DFT results

Crystal & Case & Theory & Remark & Average out-of-plane polar cation–anion displacement in the bulk [Å] \\
\hline
NiAl/AlN/NiAl stack in short circuit ((0001)-oriented wurtzite film, Ni-terminated (001) electrodes) & single-domain film of 8 cation layers, abrupt interfaces, CsCl-type NiAl coherently strained to the film & r2SCAN+rVV10 & not checked against measurements & 0.59 \\
a shorted capacitor of wurtzite Al0.67Sc0.33N (0001) between Ti-ended TiN(111) electrodes & 16 cation planes thick, ordered alloy with zigzag chains of the rarer cation, rock-salt TiN strained to fit the film, abrupt single-domain model & r2SCAN+rVV10 & not checked against measurements & 0.50 \\
Pt(001)/P4mm-PbTiO$_{3}$(001)/Pt(001) junction in short circuit & 9 cation planes thick, ending in PbO, fcc Pt strained to fit the film, abrupt single-domain model & r2SCAN+rVV10 & not checked against measurements & 0.41 \\
TaN/Zn$_{0.67}$Mg$_{0.33}$O/TaN stack in short circuit ((0001)-oriented wurtzite film, N-terminated (111) electrodes) & idealized single-domain stack with sharp interfaces, film of 8 cation planes with minority cations ordered in zigzag chains, its in-plane lattice imposed on TaN (NaCl prototype) & r2SCAN+rVV10 & not checked against measurements & 0.61 \\
CoSi$_{2}$/Al$_{0.75}$Y$_{0.25}$N/CoSi$_{2}$ stack in short circuit ((0001)-oriented wurtzite film, Si-terminated (111) electrodes) & 8 cation planes thick, ordered alloy with zigzag chains of the rarer cation, fluorite-type CoSi2 strained to fit the film, abrupt single-domain model & r2SCAN+rVV10 & not checked against measurements & 0.57 \\
a shorted capacitor of polar (Pca21) Hf0.5Zr0.5O2 (001) between N-ended WN(0001) electrodes & 8 cation planes thick, ordered alloy, NiAs-type WN strained to fit the film, abrupt single-domain model, polarization counted from cubic fluorite & r2SCAN+rVV10 & not checked against measurements & 0.29 \\
wurtzite-structured AlN(0001) thin film with titanium (0001) top and bottom electrodes shorted together & 8 cation planes thick, hcp Ti strained to fit the film, single domain & r2SCAN+rVV10 & not checked against measurements & 0.59 \\
polar o-phase (Pca21) HfO$_{2}$(001) capacitor with NiO$_{2}$-terminated LaNiO$_{3}$(001) top and bottom electrodes shorted together & 8 cation planes thick, cubic perovskite LaNiO3 strained to fit the film, abrupt single-domain model, polarization counted from cubic fluorite & r2SCAN+rVV10 & not checked against measurements & 0.29 \\
wurtzite-structured GaN(0001) thin film with hafnium (0001) top and bottom electrodes shorted together & 8 cation planes thick, hcp Hf strained to fit the film, single domain & r2SCAN+rVV10 & not checked against measurements & 0.64 \\
orthorhombic (Pca2_1) ZrO$_{2}$(001) ferroelectric capacitor with Ru(0001) electrodes at zero bias & thickness 8 cation layers, hcp-Ru strained to the film's in-plane lattice, single domain, abrupt interfaces, cubic fluorite as the polarization reference & r2SCAN+rVV10 & not checked against measurements & 0.29 \\
Al(111)/w-Al$_{0.67}$Sc$_{0.33}$N(0001)/Al(111) capacitor in short circuit & sharp-interface monodomain model, 16 cation planes, ordered supercell with zigzag minority-cation chains, Al (fcc, Fm-3m) strained to the film's in-plane cell & r2SCAN+rVV10 & not checked against measurements & 0.50 \\
a shorted capacitor of wurtzite Al0.67Sc0.33N (0001) between Ru(0001) electrodes & 6 cation planes thick, ordered alloy with zigzag chains of the rarer cation, hcp Ru strained to fit the film, abrupt single-domain model & r2SCAN+rVV10 & not checked against measurements & 0.50 \\
short-circuited WN(0001)/Pca2_1-HfO$_{2}$(001)/WN(0001) heterostructure with each electrode terminated by its N plane & film: 8 cation layers, single domain, electrodes: NiAs-type WN strained to film, interfaces: abrupt, polarization reference: cubic fluorite & r2SCAN+rVV10 & not checked against measurements & 0.29 \\
Au(111)/w-AlN(0001)/Au(111) capacitor in short circuit & 8 cation planes in the film, lattice mismatch taken up by straining the fcc gold, sharp-interface monodomain model & r2SCAN+rVV10 & not checked against measurements & 0.59 \\
shorted capacitor of (0001)-oriented wurtzite-type AlN with (001)-oriented, SrO-terminated SrNbO$_{3}$ electrodes & cubic-phase perovskite SrNbO$_{3}$ strained onto a film of 8 cation planes, atomically abrupt contacts, single-domain state & r2SCAN+rVV10 & not checked against measurements & 0.59 \\